First-principles data

[PET-OMat-S+D3(BJ) (machine-learned potential)] CsRbSn2Br6 in P4/mmm, +2% equibiaxial strain in (100): energy relative to the unstrained cell = 5.057 meV/atom, mean in-plane stress, positive in tension = 0.984 GPa
[GGA-PBE] SrY2Si2 in P4mm, -2% uniaxial strain along [001]: energy relative to the unstrained cell = 0.871 meV/atom, uniaxial stress, positive in tension = -0.328 GPa
[HSE03] sodium manganese(III) oxide in P-1, [001] axis strained uniaxially by -0.5% (remark: doubtful: it includes the strain energy of another functional's geometry): energy relative to the unstrained cell = -0.253 meV/atom
[GGA-PBE] KLi6BiO6 in R-3m, [1-100] axis strained uniaxially by +1%: energy relative to the unstrained cell = 0.275 meV/atom, uniaxial stress, positive in tension = 0.997 GPa
[GGA-PBE] Na4ZrCO6 in C2, -1.5% biaxial strain in the (010) plane: energy relative to the unstrained cell = 1.070 meV/atom, mean in-plane stress, positive in tension = -0.659 GPa
[r2SCAN+rVV10] yttrium zirconate pyrochlore, under biaxial strain of -2.4% in the (001) plane, other dimensions fixed: energy relative to the unstrained cell = 20.77 meV/atom, mean in-plane stress, positive in tension = -11.34 GPa
[PET-MAD-S 1.6+D3(BJ) (machine-learned potential)] InGa2Al3As6 in Pm, applied [010]–[001] shear of +1.5%: energy relative to the unstrained cell = 0.582 meV/atom, shear stress = 0.516 GPa
[LDA] Au2AgSn in P-6m2, -2% equibiaxial strain in (0001) (remark: doubtful): energy relative to the unstrained cell = 2.360 meV/atom